Task: estimate the r2SCAN+rVV10 result for a loss peak (mostly the Si-H stretch of SiH2 bonded to N and O; the higher in wavenumber of 2 such) in the infrared difference spectrum (after less before, reacting groups only, field normal to the surface, 20 cm-1 line width) of the step O-H* + O-SiH2(NHtBu)* → (O)2SiH2* + tBuNH2 (earlier: SiH2(NHtBu)2 binds at O-H and loses NHtBu as tBuNH2) on amorphous InGaZnO4 with a surface OH density of 6.9 nm⁻² (simulation cell of 1.2 nm²) (remark: not checked against measurements; one small patch, and a learned potential made the glass; the product may have lower forms).
Answer: lost infrared intensity, normalised to one cell and quoted for a single line of matching height 31 km/mol

Q: What does RPBE//r2SCAN+rVV10 give for the etch step (*O)3Si(OSi(CH3)3) + HF(g) + NH3(g) → (*O)3SiF + NH3(g) + Si(CH3)3(OH)(g) (HF replacing OSi(CH3)3, with NH3 as the proton's relay) on amorphous SiO2 with 2.1 OSiMe3 and 2.1 OH per nm² (at the Si that starts bonded to O at 1.59, O at 1.61, O at 1.65 and O at 1.65 Å, whose 1.59 Å bond breaks, 1.45 nm² cell) (remark: not checked against measurements; one patch of a glass that a learned potential made; one site of one small amorphous model)?
A: The coadsorption energy E_coads of both reactant molecules (negative = bound) is -0.42 eV, the ΔE (separated reactants → separated products) is -0.69 eV, the energy of the adsorbed products relative to the separated reactants is -0.51 eV and the desorption energy E_des of both gas-phase products is -0.18 eV.

Q: What does r2SCAN on HSE06 geometries give for the (Li(Ga)–S(O)) defect complex in monoclinic Ga2O3 (charge -1, spin 1/2, on the Ga site with 4 O at a mean 1.84 Å and the O site with 3 Ga at a mean 1.91 Å, about Cs symmetry, nucleus: O with 3 Ga at 1.83 to 1.95 Å, 2.96 Å from the atom with the most spin, mean of 2 alike) (remark: this charge is never the stable one)?
A: The ¹⁷O C_Q is 5.46 MHz and the N↑ − N↓ in the atom's Voronoi cell is 0.027 electrons.

Q: What does HSE06 on r2SCAN geometries give for an Ga atom inserted into amorphous Y2O3 (net charge +3, Fermi energy at midgap, cell average over ground-state sites) (remark: not checked against measurements; a learned potential made the glass)?
A: The solution energy relative to an isolated Ga atom is -4.36 eV.